- Ni3Ir (space group R-3m), (11-20)-oriented surface, 6.5 Å slab: optB88-vdW (remark: doubtful: it includes the strain energy of another functional's geometry) surface formation energy 2.7 J/m^2
- In3P2Sb (space group Imm2), (010) surface, 6.4 Å film: r2SCAN surface formation energy 0.7 J/m^2
- PtGa (space group P213), (110) surface, 10.4 Å film: MACE-MPA-0 (machine-learned potential) surface formation energy 1.0 J/m^2
- AlGa2As2Sb (space group Cm), (010)-oriented surface, 6.3 Å slab: PET-OMat-S (machine-learned potential) surface formation energy 0.6 J/m^2
- ordered NaBr0.5Cl0.5 (space group P4/mmm), (110)-oriented surface, 8.7 Å slab: PET-OMAD-S (machine-learned potential) surface formation energy 0.1 J/m^2
- magnesium metagermanate ilmenite, (11-20)-oriented surface, 7.4 Å slab: SevenNet-l3i5 (machine-learned potential) surface formation energy 1.3 J/m^2
- alpha-cristobalite GeO2 (space group P41212), (001) surface, 9.1 Å film: SevenNet-l3i5+D3(BJ) (machine-learned potential) surface formation energy 1.5 J/m^2
- ordered Mg0.5Zn0.5O (space group P3m1), (11-20)-oriented surface, 4.9 Å slab: PBE (remark: doubtful: it includes the strain energy of another functional's geometry) surface formation energy 1.4 J/m^2
- CdHgS2 (space group Pmn21), (100) surface, 4.2 Å film: r2SCAN surface formation energy 0.3 J/m^2
- cotunnite-type calcium hydride, (100)-oriented surface, 11.8 Å slab: PBE surface formation energy 0.5 J/m^2
- t-hafnium dioxide, (101)-oriented surface, 8.8 Å slab: PBEsol surface formation energy 1.2 J/m^2
- CaNi2As2 (space group I4/mmm), (100) surface, 8.2 Å film: PBE surface formation energy 0.9 J/m^2
- Li2FCl (space group P3m1), (11-20)-oriented surface, 7.1 Å slab: r2SCAN surface formation energy 0.1 J/m^2
- InSc2YN4 (space group I-4m2), (100)-oriented surface, 11.5 Å slab: PET-MAD-S 1.6 (machine-learned potential) surface formation energy 1.1 J/m^2
- CGeSi4 (space group Imm2), (010)-oriented surface, 3.6 Å slab: PBE (remark: doubtful: it includes the strain energy of another functional's geometry) surface formation energy 0.8 J/m^2
- GaSc2N3 (space group I4/mmm), (001)-oriented surface, 19.7 Å slab: LDA (remark: doubtful: it includes the strain energy of another functional's geometry) surface formation energy 1.2 J/m^2